Relaxed structures from a DFT study of Zn on Ga's site at the Ga core of the 90° Shockley partial in GaSb (F-43m)

They can include metastable forms and reference structures, such as a clean host or a free molecule. Learned potentials proposed many of the starting structures, and made any amorphous part.

The defect in the dipole's cell (Ga287Sb288Zn, charge -1), relaxed in r2SCAN:
576
Lattice="21.2393 -21.3152 0.0118 23.7565 21.3152 -0.032 0 0 17.3492" pbc="T T T"
Sb 22.119 -18.207 0.012
Ga 24.596 -17.311 0.01
Sb 24.493 -14.654 0.008
Sb 16.975 -14.636 0.01
Ga 19.487 -13.749 0.013
Ga 26.962 -13.724 0.003
Sb 11.882 -11.092 0.021
Sb 19.447 -11.087 0.01
Sb 26.925 -11.081 -0.001
Ga 21.958 -10.206 0.006
Sb 29.429 -7.568 -0.005
Sb 21.987 -7.546 0.008
Ga 24.495 -6.657 0.003
Ga 31.92 -6.704 0.016
Ga 9.303 -6.615 0.018
Ga 16.986 -6.64 0.001
Sb 31.966 -4.052 0.015
Sb 9.215 -3.953 0.019
Sb 17.105 -3.98 -0.005
Sb 24.611 -3.995 0.003
Ga 4.148 -3.1 0.017
Ga 19.655 -3.103 0.001
Ga 27.121 -3.098 -0.006
Sb 20.005 -0.457 0.003
Ga 1.23 0.45 0.034
Sb 22.847 3.105 -0.002
Sb 38.35 3.065 0.006
Sb 15.491 3.259 0.028
Ga 25.37 4.01 -0.003
Ga 40.847 4.02 -0.01
Sb 33.096 6.607 0.023
Sb 18.055 6.673 0.013
Sb 25.493 6.668 -0.002
Ga 13.15 7.55 0
Ga 28.015 7.549 0.002
Ga 35.627 7.528 -0.006
Ga 20.532 7.557 -0.003
Sb 20.569 10.206 0.002
Sb 28.059 10.213 -0.001
Ga 15.605 11.04 0.028
Ga 23.053 11.106 -0.008
Ga 30.576 11.1 0.012
Sb 23.021 13.763 -0.01
Sb 30.554 13.769 -0.004
Ga 18.052 14.572 -0.015
Ga 25.511 14.657 -0.012
Sb 25.409 17.315 -0.019
Ga 20.402 18.183 -0.016
Sb 3.772 -0.446 0.098
Ga 8.606 0.432 0.075
Ga 33.071 3.913 0.069
Sb 15.582 13.679 0.066
Ga 34.466 -3.263 0.188
Ga 14.942 0.706 0.341
Sb 34.984 -0.683 0.694
Ga 12.65 0.689 1.343
Sb 37.623 -0.655 1.919
Sb 13.23 -3.852 2.004
Sb 11.908 3.171 2.021
Sb 30.632 -11.108 2.143
Ga 13.176 -6.539 2.095
Ga 15.86 -3.028 2.141
Sb 31.103 -0.497 2.122
Ga 26.275 0.461 2.093
Ga 42.513 0.473 2.14
Ga 7.034 4.049 2.12
Zn 14.286 4.148 2.145
Ga 9.431 7.576 2.096
Sb 21.653 17.29 2.15
Ga 24.121 18.196 2.148
Sb 18.388 -18.191 2.179
Ga 20.879 -17.293 2.182
Sb 20.755 -14.641 2.177
Sb 28.198 -14.626 2.152
Ga 15.659 -13.792 2.18
Ga 23.25 -13.758 2.173
Sb 15.653 -11.104 2.172
Sb 23.205 -11.102 2.17
Ga 33.131 -10.292 2.158
Ga 10.622 -10.157 2.194
Ga 18.179 -10.205 2.181
Ga 25.696 -10.207 2.171
Sb 33.113 -7.665 2.164
Sb 25.718 -7.554 2.169
Sb 10.636 -7.46 2.181
Sb 18.214 -7.533 2.187
Ga 20.743 -6.656 2.178
Ga 28.212 -6.676 2.161
Sb 5.457 -3.965 2.195
Sb 20.865 -3.993 2.184
Sb 28.304 -4.019 2.163
Ga 38.003 -3.271 2.168
Ga 30.797 -3.155 2.187
Ga 23.392 -3.092 2.168
Ga 7.966 -3.016 2.231
Sb 16.399 -0.415 2.247
Sb 23.725 -0.443 2.151
Ga 5.088 0.458 2.249
Ga 18.892 0.453 2.202
Sb 4.595 3.101 2.168
Sb 19.129 3.107 2.171
Sb 26.632 3.108 2.152
Ga 36.933 3.862 2.167
Ga 21.625 3.996 2.168
Ga 29.202 3.969 2.16
Sb 29.292 6.644 2.162
Sb 36.884 6.572 2.156
Sb 14.352 6.714 2.17
Sb 21.753 6.653 2.166
Ga 31.837 7.509 2.205
Ga 16.813 7.56 2.173
Ga 24.249 7.559 2.166
Sb 16.858 10.192 2.188
Sb 24.298 10.22 2.165
Sb 31.867 10.204 2.179
Ga 19.327 11.089 2.17
Ga 26.802 11.116 2.165
Sb 19.291 13.735 2.169
Sb 26.785 13.78 2.161
Ga 21.762 14.638 2.16
Ga 29.293 14.685 2.167
Sb 23.774 20.854 2.159
Ga 35.588 -6.82 2.276
Sb 34.286 3.011 2.291
Sb 35.561 -4.187 2.375
Sb 7.679 -0.354 2.413
Ga 33.549 0.445 2.61
Sb 12.685 -0.37 3.874
Ga 12.088 -2.958 4.229
Sb 41.227 -0.464 4.245
Ga 29.87 0.449 4.242
Ga 38.653 0.452 4.202
Ga 10.674 4.082 4.189
Sb 10.67 6.719 4.246
Sb 22.129 -18.203 4.35
Sb 16.972 -14.65 4.343
Sb 24.486 -14.657 4.342
Ga 19.485 -13.761 4.343
Ga 26.967 -13.772 4.334
Sb 19.45 -11.101 4.341
Sb 26.912 -11.126 4.334
Ga 29.395 -10.259 4.317
Ga 14.395 -10.154 4.33
Ga 21.96 -10.216 4.339
Sb 21.992 -7.557 4.338
Sb 29.383 -7.625 4.329
Sb 14.412 -7.461 4.303
Ga 31.883 -6.851 4.332
Ga 24.494 -6.658 4.335
Sb 31.881 -4.234 4.33
Sb 24.61 -4.002 4.331
Ga 19.621 -3.081 4.349
Ga 27.114 -3.108 4.327
Sb 27.382 -0.453 4.303
Ga 1.251 0.459 4.328
Sb 15.413 3.109 4.25
Sb 22.861 3.106 4.331
Sb 38.318 3.097 4.32
Sb 8.199 3.228 4.329
Ga 17.892 3.961 4.345
Ga 25.386 4.006 4.323
Ga 40.843 4.005 4.307
Sb 18.023 6.623 4.331
Sb 25.509 6.671 4.327
Ga 20.505 7.522 4.332
Ga 35.628 7.512 4.336
Ga 13.145 7.6 4.306
Ga 28.032 7.563 4.326
Sb 13.115 10.222 4.344
Sb 20.555 10.178 4.332
Sb 28.085 10.237 4.327
Ga 23.038 11.089 4.334
Ga 30.608 11.148 4.337
Sb 23.008 13.747 4.329
Sb 30.62 13.837 4.328
Ga 18.051 14.595 4.347
Ga 25.497 14.642 4.326
Sb 25.385 17.298 4.318
Ga 20.409 18.2 4.314
Ga 24.606 -17.306 4.35
Sb 11.882 -11.103 4.354
Ga 16.96 -6.602 4.353
Ga 9.389 -6.492 4.358
Sb 39.217 -4.072 4.362
Sb 17.047 -3.931 4.361
Sb 9.418 -3.783 4.36
Ga 4.114 -3.115 4.351
Sb 3.759 -0.456 4.351
Sb 19.985 -0.436 4.421
Ga 15.167 0.46 4.411
Ga 22.534 0.455 4.359
Sb 30.432 3.066 4.357
Sb 33.09 6.596 4.406
Ga 15.616 11.026 4.362
Sb 15.603 13.655 4.407
Ga 34.291 -3.29 4.541
Ga 33.054 3.9 4.466
Ga 8.797 0.664 4.688
Sb 33.802 -0.696 5.065
Ga 11.082 0.658 5.688
Sb 31.151 -0.668 6.261
Sb 37.664 -0.504 6.434
Ga 42.492 0.456 6.42
Sb 11.822 3.148 6.358
Ga 14.323 3.983 6.447
Ga 9.439 7.563 6.427
Sb 18.36 -18.204 6.513
Ga 20.859 -17.309 6.516
Sb 20.742 -14.652 6.516
Sb 28.193 -14.615 6.52
Ga 23.241 -13.77 6.514
Ga 15.706 -13.74 6.51
Sb 15.676 -11.07 6.494
Sb 23.194 -11.114 6.511
Sb 30.634 -11.112 6.484
Ga 33.118 -10.251 6.521
Ga 10.623 -10.163 6.523
Ga 18.2 -10.196 6.507
Ga 25.685 -10.223 6.5
Sb 25.7 -7.573 6.505
Sb 33.107 -7.625 6.532
Sb 10.635 -7.468 6.523
Sb 18.233 -7.534 6.502
Ga 20.757 -6.657 6.506
Ga 28.193 -6.714 6.5
Ga 13.172 -6.549 6.495
Sb 28.254 -4.069 6.502
Sb 5.43 -4.001 6.509
Sb 20.88 -3.999 6.5
Sb 13.22 -3.86 6.483
Ga 30.743 -3.27 6.478
Ga 37.961 -3.169 6.51
Ga 23.406 -3.1 6.502
Ga 7.926 -3.046 6.506
Sb 23.752 -0.452 6.514
Ga 26.258 0.479 6.493
Sb 4.591 3.113 6.512
Sb 19.128 3.091 6.507
Sb 26.614 3.122 6.502
Ga 21.633 3.984 6.501
Ga 29.164 4.008 6.496
Ga 37.039 3.991 6.526
Ga 7.037 4.065 6.521
Sb 14.323 6.641 6.47
Sb 21.75 6.646 6.499
Sb 29.277 6.672 6.505
Sb 36.951 6.66 6.502
Ga 16.808 7.51 6.5
Ga 24.251 7.544 6.496
Ga 31.814 7.548 6.541
Sb 16.838 10.156 6.529
Sb 24.296 10.205 6.498
Sb 31.858 10.229 6.515
Ga 19.318 11.051 6.5
Ga 26.801 11.097 6.497
Sb 19.296 13.699 6.499
Sb 26.773 13.759 6.492
Ga 21.758 14.64 6.496
Ga 29.279 14.656 6.491
Sb 21.655 17.3 6.488
Ga 24.126 18.206 6.487
Sb 23.8 20.869 6.463
Ga 35.595 -6.806 6.579
Sb 35.567 -4.174 6.648
Ga 15.817 -3.007 6.56
Sb 7.339 -0.432 6.611
Ga 4.859 0.452 6.557
Ga 18.675 0.451 6.586
Sb 34.519 3.064 6.635
Sb 16.076 -0.354 6.744
Ga 35.237 0.491 6.945
Sb 11.076 -0.406 8.2
Ga 30.135 0.452 8.543
Ga 10.692 4.082 8.549
Sb 14.448 -7.515 8.64
Ga 11.715 -2.997 8.553
Sb 27.551 -0.456 8.595
Sb 41.384 -0.467 8.626
Ga 38.902 0.437 8.554
Sb 30.471 3.094 8.635
Sb 10.65 6.71 8.604
Ga 13.138 7.545 8.638
Sb 22.117 -18.208 8.688
Ga 24.593 -17.311 8.687
Sb 24.491 -14.654 8.682
Sb 16.975 -14.636 8.685
Ga 19.487 -13.75 8.687
Ga 26.96 -13.722 8.675
Sb 11.882 -11.093 8.695
Sb 19.447 -11.088 8.683
Sb 26.923 -11.08 8.674
Ga 14.407 -10.191 8.668
Ga 21.958 -10.207 8.68
Ga 29.417 -10.215 8.652
Sb 29.428 -7.568 8.669
Sb 21.988 -7.548 8.681
Ga 24.495 -6.657 8.676
Ga 31.918 -6.702 8.692
Ga 9.304 -6.615 8.692
Ga 16.988 -6.648 8.677
Sb 31.965 -4.05 8.691
Sb 39.206 -4.104 8.654
Sb 9.215 -3.952 8.693
Sb 17.11 -3.99 8.671
Sb 24.612 -3.996 8.676
Ga 4.147 -3.101 8.692
Ga 19.659 -3.108 8.676
Ga 27.122 -3.098 8.668
Sb 20.013 -0.462 8.677
Ga 1.229 0.449 8.709
Ga 22.524 0.456 8.66
Sb 8.27 3.108 8.657
Sb 22.857 3.103 8.673
Sb 38.349 3.064 8.68
Sb 15.514 3.233 8.675
Ga 33.072 3.913 8.743
Ga 17.993 4.049 8.674
Ga 25.378 4.01 8.672
Ga 40.846 4.019 8.664
Sb 33.096 6.607 8.697
Sb 18.06 6.683 8.675
Sb 25.496 6.668 8.672
Ga 28.017 7.55 8.677
Ga 35.627 7.527 8.669
Ga 20.542 7.559 8.67
Sb 13.123 10.176 8.655
Sb 20.569 10.207 8.675
Sb 28.06 10.213 8.673
Ga 15.607 11.038 8.696
Ga 23.054 11.106 8.666
Ga 30.577 11.101 8.687
Sb 15.581 13.676 8.741
Sb 23.02 13.762 8.664
Sb 30.555 13.77 8.67
Ga 18.051 14.57 8.659
Ga 25.511 14.656 8.662
Sb 25.408 17.314 8.656
Ga 20.401 18.181 8.658
Sb 3.771 -0.447 8.773
Ga 8.603 0.431 8.752
Ga 34.465 -3.263 8.863
Ga 14.955 0.673 9.017
Sb 34.984 -0.683 9.369
Ga 12.665 0.663 10.014
Sb 37.622 -0.656 10.594
Sb 13.232 -3.857 10.678
Sb 11.878 3.154 10.695
Sb 28.193 -14.624 10.827
Ga 23.249 -13.757 10.848
Sb 15.653 -11.106 10.846
Sb 23.204 -11.102 10.845
Sb 30.629 -11.104 10.818
Ga 33.129 -10.294 10.833
Ga 25.695 -10.206 10.846
Sb 33.113 -7.665 10.839
Sb 25.717 -7.553 10.844
Ga 28.211 -6.676 10.836
Ga 13.177 -6.544 10.769
Sb 28.303 -4.018 10.837
Ga 38.003 -3.272 10.842
Ga 23.395 -3.095 10.842
Ga 15.864 -3.045 10.817
Sb 31.102 -0.495 10.797
Sb 23.73 -0.445 10.826
Ga 26.279 0.46 10.768
Ga 42.511 0.472 10.814
Sb 4.596 3.101 10.843
Sb 19.148 3.101 10.847
Sb 26.639 3.107 10.826
Ga 36.933 3.862 10.842
Ga 21.643 3.998 10.843
Ga 29.207 3.97 10.835
Ga 7.034 4.052 10.795
Ga 14.291 4.143 10.807
Sb 29.293 6.645 10.837
Sb 36.884 6.571 10.831
Sb 21.758 6.655 10.841
Sb 14.348 6.754 10.842
Ga 9.424 7.583 10.77
Ga 16.844 7.552 10.848
Ga 24.254 7.56 10.841
Sb 24.3 10.22 10.84
Ga 19.325 11.082 10.845
Ga 26.804 11.117 10.839
Sb 19.287 13.729 10.844
Sb 26.785 13.78 10.835
Ga 21.76 14.633 10.835
Ga 29.294 14.685 10.842
Sb 21.651 17.287 10.825
Ga 24.119 18.194 10.822
Sb 23.772 20.852 10.833
Sb 18.385 -18.192 10.853
Ga 20.876 -17.294 10.857
Sb 20.754 -14.642 10.851
Ga 15.659 -13.794 10.855
Ga 10.623 -10.158 10.868
Ga 18.18 -10.21 10.855
Sb 10.636 -7.461 10.855
Sb 18.216 -7.539 10.862
Ga 20.745 -6.66 10.853
Sb 5.456 -3.966 10.87
Sb 20.869 -3.997 10.859
Ga 30.796 -3.153 10.862
Ga 7.965 -3.017 10.905
Sb 16.415 -0.431 10.923
Ga 18.906 0.445 10.878
Ga 5.085 0.457 10.924
Ga 31.838 7.509 10.88
Sb 16.851 10.186 10.862
Sb 31.867 10.204 10.853
Ga 35.588 -6.821 10.95
Sb 35.56 -4.188 11.05
Sb 34.286 3.012 10.966
Sb 7.676 -0.355 11.089
Ga 33.548 0.445 11.285
Sb 12.673 -0.376 12.547
Ga 12.086 -2.969 12.902
Sb 41.226 -0.465 12.92
Ga 29.871 0.45 12.918
Ga 38.652 0.452 12.876
Sb 15.433 3.099 12.947
Ga 10.679 4.102 12.9
Sb 10.659 6.732 12.925
Sb 22.126 -18.204 13.023
Ga 24.603 -17.306 13.024
Sb 16.971 -14.651 13.018
Sb 24.484 -14.657 13.017
Ga 19.485 -13.762 13.019
Ga 26.965 -13.771 13.011
Sb 11.882 -11.104 13.029
Sb 19.45 -11.102 13.018
Sb 26.91 -11.124 13.009
Ga 29.393 -10.257 12.994
Ga 14.396 -10.156 13.004
Ga 21.96 -10.217 13.015
Sb 21.992 -7.558 13.014
Sb 29.383 -7.624 13.003
Sb 14.413 -7.463 12.978
Ga 31.882 -6.85 13.006
Ga 24.494 -6.659 13.011
Ga 16.962 -6.608 13.027
Ga 9.389 -6.494 13.033
Sb 31.881 -4.232 13.004
Sb 39.216 -4.074 13.036
Sb 24.611 -4.002 13.007
Sb 17.051 -3.938 13.037
Sb 9.416 -3.785 13.034
Ga 4.114 -3.116 13.026
Ga 19.624 -3.085 13.022
Ga 27.114 -3.108 13.003
Sb 3.756 -0.457 13.025
Sb 27.383 -0.453 12.979
Ga 1.248 0.459 13.001
Ga 22.54 0.453 13.033
Sb 22.872 3.104 13.005
Sb 30.433 3.066 13.033
Sb 38.317 3.096 12.995
Sb 8.207 3.228 12.998
Ga 17.92 3.978 13.009
Ga 25.395 4.006 12.996
Ga 40.842 4.005 12.982
Sb 18.029 6.633 13.018
Sb 25.512 6.671 13.002
Ga 20.516 7.526 13.009
Ga 35.628 7.511 13.01
Ga 13.134 7.592 13.018
Ga 28.034 7.564 13.001
Sb 13.117 10.217 13.016
Sb 20.555 10.18 13.008
Sb 28.086 10.237 13.002
Ga 15.618 11.024 13.043
Ga 23.039 11.09 13.009
Ga 30.609 11.148 13.012
Sb 23.008 13.747 13.004
Sb 30.62 13.836 13.003
Ga 18.051 14.592 13.022
Ga 25.497 14.641 13.001
Sb 25.385 17.297 12.993
Ga 20.408 18.198 12.989
Sb 19.991 -0.44 13.099
Ga 15.16 0.429 13.072
Ga 33.055 3.9 13.142
Sb 33.09 6.596 13.081
Sb 15.602 13.653 13.081
Ga 34.291 -3.29 13.215
Ga 8.796 0.661 13.364
Sb 33.802 -0.695 13.74
Ga 11.079 0.657 14.371
Sb 31.151 -0.668 14.937
Sb 37.665 -0.504 15.109
Ga 42.492 0.456 15.094
Sb 11.824 3.143 15.05
Ga 9.438 7.566 15.122
Sb 23.8 20.869 15.138
Sb 18.36 -18.204 15.188
Ga 20.859 -17.309 15.191
Sb 20.742 -14.652 15.192
Sb 28.194 -14.616 15.194
Ga 23.24 -13.77 15.189
Ga 15.706 -13.74 15.185
Sb 15.676 -11.07 15.169
Sb 23.194 -11.113 15.187
Sb 30.634 -11.11 15.16
Ga 33.119 -10.252 15.196
Ga 10.623 -10.163 15.198
Ga 18.2 -10.195 15.183
Ga 25.685 -10.223 15.177
Sb 25.7 -7.573 15.181
Sb 33.108 -7.626 15.202
Sb 10.635 -7.468 15.198
Sb 18.233 -7.534 15.179
Ga 20.757 -6.656 15.181
Ga 28.193 -6.713 15.175
Ga 13.172 -6.548 15.168
Sb 28.254 -4.069 15.178
Sb 5.43 -4.001 15.184
Sb 20.88 -3.999 15.177
Sb 13.222 -3.86 15.157
Ga 30.743 -3.27 15.153
Ga 37.962 -3.169 15.184
Ga 23.406 -3.099 15.177
Ga 7.925 -3.046 15.182
Ga 15.818 -2.997 15.225
Sb 23.751 -0.451 15.192
Ga 4.858 0.452 15.23
Ga 26.258 0.479 15.169
Sb 4.592 3.113 15.181
Sb 19.13 3.09 15.178
Sb 26.615 3.123 15.179
Ga 14.326 3.982 15.151
Ga 21.634 3.984 15.167
Ga 29.164 4.008 15.171
Ga 37.039 3.991 15.202
Ga 7.039 4.064 15.193
Sb 14.323 6.64 15.167
Sb 21.751 6.646 15.177
Sb 29.277 6.672 15.18
Sb 36.951 6.66 15.177
Ga 16.808 7.51 15.193
Ga 24.252 7.545 15.171
Ga 31.814 7.548 15.216
Sb 16.838 10.156 15.209
Sb 24.297 10.205 15.173
Sb 31.858 10.229 15.19
Ga 19.318 11.052 15.179
Ga 26.801 11.097 15.171
Sb 19.296 13.699 15.175
Sb 26.773 13.759 15.167
Ga 21.758 14.64 15.171
Ga 29.278 14.656 15.166
Sb 21.655 17.3 15.163
Ga 24.126 18.206 15.162
Ga 35.595 -6.806 15.254
Sb 35.567 -4.174 15.322
Sb 7.337 -0.432 15.286
Ga 18.671 0.452 15.256
Sb 34.519 3.064 15.311
Sb 16.069 -0.343 15.422
Ga 35.237 0.491 15.62
Sb 11.078 -0.41 16.876
Ga 11.714 -2.998 17.225
Ga 38.902 0.437 17.228
Ga 30.134 0.452 17.219
Ga 14.407 -10.188 17.343
Ga 29.419 -10.216 17.33
Sb 14.447 -7.512 17.315
Sb 39.207 -4.102 17.328
Sb 27.55 -0.456 17.271
Sb 41.385 -0.466 17.301
Ga 22.517 0.458 17.333
Sb 8.265 3.108 17.327
Sb 30.47 3.094 17.311
Ga 17.965 4.032 17.335
Ga 10.691 4.068 17.254
Sb 10.662 6.702 17.282
Sb 13.123 10.178 17.328
